Task: estimate the HSE06 result for a neutral vacant palladium site (next to 4 La and 8 Pd) in LaPd₆Te₂ [Cm] (36-atom supercell, elemental reference states) (remark: doubtful: it includes the strain energy of another functional's geometry).
Answer: defect formation enthalpy ΔHf 1.5 eV

Q: What does r²SCAN give for a neutral vacant zinc site (site 3 of 5) in CdZn₅S₄Se₂ [Pm] (24-atom supercell, elemental reference states)?
A: The defect formation enthalpy ΔHf is 4.2 eV.

Task: estimate the r²SCAN+SOC result for a neutral vacant scandium site in ScRhAu₂ [P4/mmm] (32-atom supercell, elemental reference states) (remark: doubtful: it includes the strain energy of another functional's geometry).
Answer: defect formation enthalpy ΔHf 4.0 eV

Task: estimate the MACE-MPA-0 (machine-learned potential) result for neutral oxygen in an interstitial position in Ca₂ScPt₄Si₃ [C222] (30-atom supercell, elemental reference states).
Answer: defect formation enthalpy ΔHf -3.2 eV

Q: What does PBEsol give for a neutral vacant yttrium site (site 2 of 2) in CaY₂ZrP₄ [P2/m] (32-atom supercell, elemental reference states)?
A: The defect formation enthalpy ΔHf is 7.2 eV.

Q: What does PBEsol give for a neutral nickel antisite on the iron site in FePt₃Ni₂ [Cmmm] (36-atom supercell, elemental reference states)?
A: The defect formation enthalpy ΔHf is 0.2 eV.

Q: What does r²SCAN+SOC give for a neutral vacant lanthanum site in La₃Ru₂ [R-3c] (30-atom supercell, La-rich conditions) (remark: doubtful: it includes the strain energy of another functional's geometry)?
A: The defect formation enthalpy ΔHf is 2.5 eV.

Task: estimate the SG4 result for a neutral Se vacancy in CuIn5S4Se4 [P-42m] (28-atom cell, from the pure elements) (remark: doubtful: it includes the strain energy of another functional's geometry).
Answer: defect formation enthalpy ΔHf 1.8 eV

Q: What does MACE-MPA-0+D3(BJ) (machine-learned potential) give for a neutral vacant yttrium site (site 2 of 2) in Y₂ScInN₄ [C2/m] (32-atom supercell, elemental reference states)?
A: The defect formation enthalpy ΔHf is 7.2 eV.

Q: What does r²SCAN give for a neutral vacant calcium site (8-fold site) in Ca₃IrSn₃ [P-1] (28-atom supercell, elemental reference states)?
A: The defect formation enthalpy ΔHf is 2.9 eV.

Q: What does LDA give for a neutral aluminum interstitial in Ir₂Al₃ [P-3m1] (45-atom supercell, Al-rich conditions) (remark: doubtful: it includes the strain energy of another functional's geometry)?
A: The defect formation enthalpy ΔHf is -1.1 eV.

Q: What does SevenNet-0 (machine-learned potential) give for a neutral lithium antisite on the ruthenium site in LiSc₂RuO₆ [P2₁/c] (40-atom supercell, elemental reference states) (remark: not the ground state)?
A: The defect formation enthalpy ΔHf is 2.1 eV.

Q: What does LDA give for a neutral vacant oxygen site (next to 3 Ir) in MoIr₃O₈ [R-3] (24-atom supercell, elemental reference states) (remark: doubtful: it includes the strain energy of another functional's geometry)?
A: The defect formation enthalpy ΔHf is 4.6 eV.

Task: estimate the PBEsol result for a neutral cobalt antisite on the germanium site in LaCoIrGe₂ [I-4m2] (25-atom supercell, elemental reference states).
Answer: defect formation enthalpy ΔHf 1.8 eV

Task: estimate the r²SCAN result for a neutral vacant strontium site (site 1 of 2) in Sr₈AuP₅ [I-4] (28-atom supercell, elemental reference states).
Answer: defect formation enthalpy ΔHf 4.2 eV

Task: estimate the HSE06 result for a neutral tellurium antisite on the germanium site in PtGeTe [Pca2₁] (24-atom supercell, elemental reference states) (remark: doubtful: it includes the strain energy of another functional's geometry).
Answer: defect formation enthalpy ΔHf 1.3 eV

Q: What does MACE-MPA-0 (machine-learned potential) give for a neutral Al-on-Ni antisite (site 1 of 4) in PtNi4CuAl6 [P4mm] (24-atom cell, from the pure elements)?
A: The defect formation enthalpy ΔHf is 2.2 eV.

Q: What does PBEsol give for a neutral arsenic antisite on the antimony site (site 2 of 5) in Ga₅Al₂As₂Sb₅ [P1] (28-atom supercell, elemental reference states)?
A: The defect formation enthalpy ΔHf is -0.4 eV.

Task: estimate the r²SCAN result for a neutral platinum antisite on the aluminum site (next to 1 Cu and 3 Pt) in PtCuAl₄ [C2/m] (36-atom supercell, elemental reference states) (remark: doubtful).
Answer: defect formation enthalpy ΔHf 0.8 eV

Q: What does PBEsol+D3(BJ) give for a neutral Si vacancy (site 1 of 4) in PbSi2C3 [P3m1] (36-atom cell, from the pure elements) (remark: doubtful: it includes the strain energy of another functional's geometry)?
A: The defect formation enthalpy ΔHf is 2.7 eV.

Task: estimate the vdW-DF-cx result for a neutral vacant hafnium site (site 2 of 3) in Hf₃ZrSe₇Te [P3m1] (36-atom supercell, elemental reference states) (remark: doubtful: it includes the strain energy of another functional's geometry).
Answer: defect formation enthalpy ΔHf 7.2 eV

Q: What does r²SCAN+D3(BJ) give for a neutral tellurium antisite on the nickel site (8-fold site) in VNi₂Te₃ [P2₁/m] (24-atom supercell, elemental reference states) (remark: doubtful: it includes the strain energy of another functional's geometry)?
A: The defect formation enthalpy ΔHf is 2.2 eV.

Task: estimate the r²SCAN+D3(BJ)-ATM+SOC result for a neutral vacant tantalum site in TiTaCu₂Ge₄ [P4mm] (32-atom supercell, elemental reference states).
Answer: defect formation enthalpy ΔHf 2.4 eV

Q: What does PET-MAD-S 1.6 (machine-learned potential) give for a neutral As interstitial in In2NAs [P1] (24-atom cell, from the pure elements)?
A: The defect formation enthalpy ΔHf is 2.2 eV.